DFT results

DD-PBE0 on HSE06 geometries gives a substitutional Y impurity at the Zr site next to a substitutional F impurity at the O site in monoclinic ZrO2 [P21/c] (charge +1, spin 1/2, on the O site with 3 Zr at a mean 2.09 Å, about C1 symmetry, nucleus: Zr with 7 O at 2.07 to 2.19 Å, 2.16 Å from the atom with the most spin) (remark: the isotropic part is numerically unsure by about 3 MHz; the isotropic part lacks core polarization) an isotropic ⁹¹Zr hyperfine coupling a of 10.2 MHz.
HSE06 hybrid DFT gives a substitutional W impurity at the Hf site next to a substitutional Sr impurity at the Hf site in ordered Hf0.5Zr0.5O2 [Pc] (polar orthorhombic phase, Hf and Zr in alternate (001) planes, charge +1, spin 1/2, about C1 symmetry, nucleus: Zr with 7 O at 2.02 to 2.33 Å, 2.1 Å from the atom with the most spin) (remark: this charge is never the stable one; the isotropic part is numerically unsure by about 3 MHz; the isotropic part lacks core polarization) an isotropic ⁹¹Zr hyperfine coupling a of 15.1 MHz.